A (11-20) slab of BiLi<sub>2</sub>NbO<sub>6</sub> (R-3, #148) (d<sub>slab</sub> = 7.8 Å) was studied in GGA-PBEsol, where its conduction band minimum below the vacuum level equals 6.03 eV.